wurtzite AlN [P63mc], B on Al's site next to Ca on Al's site, charge 0, Cs symmetry by HSE06 at r2SCAN's lattice → defect bond length d_B-N (shortest) 1.436 Å